{"compound": "orthorhombic GaPSe4", "space_group": "P222", "method": "r2SCAN+rVV10 shifted to the HSE06 gap", "n∞": 2.43, "high-frequency relative permittivity": 5.90, "index of refraction at 589 nm": 2.60, "long-wavelength refractive-index anisotropy": 0.167, "optical birefringence at 589 nm": 0.173, "optical absorption edge at 1 μm⁻¹ (direct transitions only) [eV]": 2.73}